Mg2Pt4AlSi3 [P-4m2], neutral Pt vacancy (V_{Pt}) (site 1 of 3), 40 atoms/cell
functional: rev-vdW-DF2
density of states within about 0.4 eV of the Fermi energy: 0.419 states/eV per atom

Rb4KH5 [R-3m], (11-20) facet, 8.3-Å-thick slab
functional: DFT (LDA)
remark: doubtful: it includes the strain energy of another functional's geometry
surface energy per unit area: 0.31 J/m^2

TiIn2 [Cmmm], (100) surface, 8.5 Å film
functional: DFT-HSE06
vacuum work function: 4.25 eV

Hf2TaIr5 [Pbam]
functional: DFT-r2SCAN
density: 19.29 g/cm3
mean nearest-neighbour (NN) spacing: 2.692 Å
length of lattice vector a: 5.596 Å
cell length b: 11.05 Å
c-axis length: 4.175 Å
average distance from Hf to its 12 nearest neighbors: 2.862 Å

Sr2NF, (001) thin film, ~13 Å thick, outermost F replaced by Cl
functional: SG4
ionisation energy: 3.02 eV

MgSc2O [R3m], (11-20) surface, 6.4 Å film
functional: DFT-PBEsol
computed band gap: 0.00 eV

cubic In2Ge2O7, Ru-for-Ge substitution (Ru_{Ge}), 1 out of 8
functional: DFT-r2SCAN
net spin magnetization integrated over the cell: 2 μB

Al2Se3 [Cmc2_1]
functional: r²SCAN+D3(BJ)
conduction-band effective mass: 0.52 m0

Fr2GeAs2 [C2/c]
functional: DFT-PBEsol
length of lattice vector a: 10.13 Å
cell length b: 14.71 Å
c-axis length: 6.613 Å

Y2Pt4InAl, (10-10) film, about 8 Å thick
functional: MS0
density of states within about 0.2 eV of the Fermi energy: 0.465 states/eV per atom

Hf2FePtSb2 [I-42d]
functional: DFT-PBEsol
remark: without LO-TO splitting
maximum zone-center phonon frequency (no LO-TO splitting): 263 cm-1

ZrNiCuZn [F-43m], Co-for-Ni substitution (Co_{Ni}), 1 out of 8
functional: DFT-PBEsol
density of states within about 0.4 eV of the Fermi energy: 0.703 states/eV per atom
spin polarization near the Fermi level: -0.50 %
net spin magnetization integrated over the cell: 0.363 μB
largest atomic spin magnetic moment: 0.411 μB

HfNi12Al3 [P4/mmm]
functional: DFT-PBEsol
length of lattice vector a: 3.579 Å
c-axis length: 14.10 Å

Sn3GeO8 [C222], Sb-for-Sn substitution (Sb_{Sn}) (site 2 of 2), 1 out of 9
functional: DFT-HSE06
computed largest eigenvalue gap in the neighborhood of the Fermi level: 2.734 eV
computed energy separation between the highest filled and lowest empty states: 0.000 eV

CdSbSe2I [C2/m]
functional: DFT-PBEsol
computed Eg^dir: 1.192 eV

Mg2Rh5GaB2 [P4/mbm]
functional: HISS
density of states within about 0.4 eV of the Fermi energy: 0.200 states/eV per atom

Zn2CdS2Se [Cmc2_1]
functional: DFT-HSE06
computed band gap: 2.57 eV

Hf2CrIn [P4/mmm]
functional: DFT-HSE06
density of states within about 0.4 eV of the Fermi energy: 0.413 states/eV per atom

Sc8C3Se3O [R-3m], P-for-C substitution (P_{C}), 1 out of 6
functional: PET-OMAD-S (machine-learned potential)
substitution energy: -1.14 eV

TiCo6P4 [P-6m2], Cl-for-P substitution (Cl_{P}) (6-fold site), 1 out of 12
functional: r²SCAN+rVV10
density of states within about 0.4 eV of the Fermi energy: 0.806 states/eV per atom

Hf2RuZn [P4/mmm], neutral Zn-on-Ru antisite, 32-atom cell
functional: r²SCAN+SOC
density of states within about 0.4 eV of the Fermi energy: 0.376 states/eV per atom

AgCu5 [P4/mmm]
functional: DFT-r2SCAN
length of lattice vector a: 2.655 Å
c-axis length: 10.60 Å
density: 9.455 g/cm3
mean nearest-neighbour (NN) spacing: 2.526 Å
minimum interatomic distance: 2.500 Å

Ta7NbN8 [P-6m2]
functional: OFR2
remark: doubtful: it includes the strain energy of another functional's geometry
formation enthalpy: -1.30 eV per atom

MnIr3Al2 [P-3m1], Hg-for-Al substitution (Hg_{Al}), 1 out of 12
functional: DFT-PBEsol
substitution energy: 3.58 eV

L21 UNi2In, (110) facet, 6.8-Å-thick slab
functional: DFT (LDA)
magnetic moment per atom: 0.39 μB per atom

Ti3GaO [Cmcm]
functional: DFT-PBEsol
lowest optical-branch frequency at the BZ center (negative for an imaginary mode): 131.9 cm-1

BaRhPdSb2 [P4/nmm], (100) facet, 9.4-Å-thick slab
functional: r²SCAN+D3(BJ)+SOC
density of states within about 0.2 eV of the Fermi energy: 0.676 states/eV per atom

Cr4CoGaS8 [F-43m], Bi-for-S substitution (Bi_{S}) (next to 1 Co and 3 Cr), 1 out of 32
functional: DFT-PBEsol
remark: doubtful: the moment doesn't fit the electron count, so bands are partly filled on this k-mesh
net spin magnetization integrated over the cell: 50.78 μB
largest atomic spin magnetic moment: 2.716 μB

NaAlSe2 [C2/m], neutral Al vacancy (V_{Al}), relative to the pure elements, supercell of 32 atoms
functional: DFT-r2SCAN
formation enthalpy: 5.07 eV

HfTaNb [P3m1], V substituting for Nb, 1 in 9
functional: DFT-r2SCAN
substitution energy: 0.33 eV

Hf3InN [Cmcm], Pb-for-In substitution (Pb_{In}), 1 out of 6
functional: DFT-HSE06
substitution energy: 0.43 eV

InGa5AlAs7 [Cm], S-for-As substitution (S_{As}) (site 7 of 7), 1 out of 21
functional: DFT-HSE06
computed largest eigenvalue gap in the neighborhood of the Fermi level: 1.083 eV
computed energy separation between the highest filled and lowest empty states: 0.000 eV